DFT results

Q: What does r2SCAN give for Li₂K₃IO₆ (space group C2/m)?
A: The average Bader volume per K atom is 19.5 Å3, the average Bader volume per Li atom is 3.6 Å3, the average Bader volume per I atom is 8.6 Å3 and the average Bader volume per O atom is 17.4 Å3.

Q: What does r2SCAN give for Ga₆Sr₅ (space group Cmmm)?
A: The average Bader volume per Sr atom is 23.1 Å3 and the average Bader volume per Ga atom is 35.3 Å3.

Task: estimate the r2SCAN result for RbC₃O₃N₇ (space group Pca2₁).
Answer: average Bader volume per Rb atom 26.9 Å3, average Bader volume per C atom 7.2 Å3, average Bader volume per O atom 14.9 Å3 and average Bader volume per N atom 13.7 Å3

Task: estimate the r2SCAN result for Ga₃Au₂MgCa₂ (space group Cm).
Answer: average Bader volume per Ca atom 14.1 Å3, average Bader volume per Mg atom 8.0 Å3, average Bader volume per Au atom 30.7 Å3 and average Bader volume per Ga atom 22.2 Å3

Q: What does r2SCAN give for In₂NiCoLa₆ (space group P-1)?
A: The average Bader volume per La atom is 27.5 Å3, the average Bader volume per Co atom is 20.6 Å3, the average Bader volume per Ni atom is 21.9 Å3 and the average Bader volume per In atom is 50.3 Å3.

Q: What does r2SCAN give for Zn₃AgRh₂ (space group P4/mmm)?
A: The average Bader volume per Rh atom is 16.5 Å3, the average Bader volume per Ag atom is 17.2 Å3 and the average Bader volume per Zn atom is 11.2 Å3.

Task: estimate the r²SCAN+rVV10 result for alpha-ThCl₄.
Answer: average Bader volume per Th atom 19.1 Å3 and average Bader volume per Cl atom 28.2 Å3

Task: estimate the r2SCAN result for Sc₃CS₂ (space group Immm).
Answer: average Bader volume per Sc atom 10.1 Å3, average Bader volume per C atom 19.2 Å3 and average Bader volume per S atom 23.5 Å3

Task: estimate the r²SCAN+rVV10 result for PuHg₂Rb₂Te₄ (space group C2/m).
Answer: average Bader volume per Rb atom 30.1 Å3, average Bader volume per Hg atom 27.5 Å3, average Bader volume per Pu atom 23.9 Å3 and average Bader volume per Te atom 45.6 Å3

Q: What does r2SCAN give for ordered MgSe₀.₅S₀.₅ (space group P3m1)?
A: The average Bader volume per Mg atom is 6.6 Å3, the average Bader volume per Se atom is 44.0 Å3 and the average Bader volume per S atom is 40.6 Å3.

Q: What does r²SCAN+rVV10 give for La10Al5Br4 (space group I4/mcm)?
A: The average Bader volume per La atom is 27.4 Å3, the average Bader volume per Al atom is 32.8 Å3 and the average Bader volume per Br atom is 30.7 Å3.

Q: What does r2SCAN give for Ga₄RhNiY₂ (space group Amm2)?
A: The average Bader volume per Y atom is 15.4 Å3, the average Bader volume per Ni atom is 16.5 Å3, the average Bader volume per Rh atom is 21.4 Å3 and the average Bader volume per Ga atom is 18.2 Å3.

Task: estimate the r²SCAN+U result for RhCrZnO₄ (space group Imma).
Answer: average Bader volume per Zn atom 10.9 Å3, average Bader volume per Cr atom 7.6 Å3, average Bader volume per Rh atom 11.7 Å3 and average Bader volume per O atom 11.1 Å3

Q: What does r2SCAN give for Pt₅La (space group P6/mmm)?
A: The average Bader volume per La atom is 20.0 Å3 and the average Bader volume per Pt atom is 18.4 Å3.

Q: What does r2SCAN give for MgIr4B3 (space group Pmmm)?
A: The average Bader volume per Mg atom is 5.3 Å3, the average Bader volume per Ir atom is 17.6 Å3 and the average Bader volume per B atom is 6.2 Å3.

Q: What does r²SCAN+U give for MnMgP₂O₇ (space group P-1)?
A: The average Bader volume per Mg atom is 4.8 Å3, the average Bader volume per Mn atom is 10.8 Å3, the average Bader volume per P atom is 2.7 Å3 and the average Bader volume per O atom is 14.3 Å3.

Task: estimate the r2SCAN result for Sn₂Ga₃RuSc₃ (space group P-62m).
Answer: average Bader volume per Sc atom 12.3 Å3, average Bader volume per Ru atom 22.4 Å3, average Bader volume per Ga atom 18.0 Å3 and average Bader volume per Sn atom 31.6 Å3

Task: estimate the r2SCAN result for AgPdMg₄ (space group P4/mmm).
Answer: average Bader volume per Mg atom 7.8 Å3, average Bader volume per Pd atom 40.3 Å3 and average Bader volume per Ag atom 38.9 Å3

Task: estimate the r2SCAN result for CaHfAu4 (space group P4/mmm).
Answer: average Bader volume per Ca atom 12.1 Å3, average Bader volume per Hf atom 13.2 Å3 and average Bader volume per Au atom 23.0 Å3

Task: estimate the r²SCAN+rVV10 result for C₂₁H₁₆NOP (space group P-1).
Answer: average Bader volume per C atom 11.2 Å3, average Bader volume per H atom 6.5 Å3, average Bader volume per P atom 18.5 Å3, average Bader volume per O atom 19.1 Å3 and average Bader volume per N atom 13.7 Å3

Q: What does r2SCAN give for Al₈Zn₂Ni₃ (space group Cmmm)?
A: The average Bader volume per Ni atom is 23.1 Å3, the average Bader volume per Zn atom is 26.1 Å3 and the average Bader volume per Al atom is 9.0 Å3.

Q: What does r²SCAN+U give for Cu₂Er₂O₅ (space group Pna2₁)?
A: The average Bader volume per Er atom is 12.7 Å3, the average Bader volume per Cu atom is 11.1 Å3 and the average Bader volume per O atom is 13.4 Å3.

Q: What does r²SCAN+U give for VHf₂LiF₁₁ (space group C2/m)?
A: The average Bader volume per Li atom is 3.6 Å3, the average Bader volume per Hf atom is 9.4 Å3, the average Bader volume per V atom is 10.4 Å3 and the average Bader volume per F atom is 15.4 Å3.

Q: What does r²SCAN+rVV10 give for HfSc₂Te₄ (space group C2/m)?
A: The average Bader volume per Sc atom is 12.0 Å3, the average Bader volume per Hf atom is 16.2 Å3 and the average Bader volume per Te atom is 38.6 Å3.

Task: estimate the r2SCAN result for CaAu3Al3 (space group P21/m).
Answer: average Bader volume per Ca atom 14.7 Å3, average Bader volume per Au atom 31.8 Å3 and average Bader volume per Al atom 8.0 Å3

Task: estimate the r2SCAN result for NiSr₈ (space group Fm-3m).
Answer: average Bader volume per Sr atom 48.6 Å3 and average Bader volume per Ni atom 61.9 Å3

Task: estimate the r²SCAN+U result for Rh₂ZnCuLa₄O₁₂ (space group P-1).
Answer: average Bader volume per La atom 17.4 Å3, average Bader volume per Cu atom 8.5 Å3, average Bader volume per Zn atom 8.3 Å3, average Bader volume per Rh atom 10.7 Å3 and average Bader volume per O atom 11.8 Å3

Q: What does r2SCAN give for Sr4Au (space group Pm-3m)?
A: The average Bader volume per Sr atom is 43.8 Å3 and the average Bader volume per Au atom is 64.3 Å3.

Q: What does r²SCAN+rVV10 give for Ga₂Ba₃Sb₄ (space group C2/c)?
A: The average Bader volume per Ba atom is 30.6 Å3, the average Bader volume per Ga atom is 20.9 Å3 and the average Bader volume per Sb atom is 46.9 Å3.

Task: estimate the r²SCAN+rVV10 result for Y4Te3Se2S2 (space group C2/m).
Answer: average Bader volume per Y atom 15.3 Å3, average Bader volume per Te atom 42.7 Å3, average Bader volume per Se atom 32.8 Å3 and average Bader volume per S atom 29.6 Å3

Q: What does r2SCAN give for AlCo₂Sc (space group Pmma)?
A: The average Bader volume per Sc atom is 11.5 Å3, the average Bader volume per Co atom is 15.6 Å3 and the average Bader volume per Al atom is 17.1 Å3.

Q: What does r2SCAN give for Zn₂Au₄La₃ (space group C2/m)?
A: The average Bader volume per La atom is 22.1 Å3, the average Bader volume per Au atom is 27.6 Å3 and the average Bader volume per Zn atom is 17.7 Å3.